## Ca3Cd3CoO8 in R-3m
r2SCAN+U results
Co–O nearest-neighbor distance: 1.94 angstrom
Ca–O nearest-neighbor distance: 2.32 angstrom
Cd–O nearest-neighbor distance: 2.33 angstrom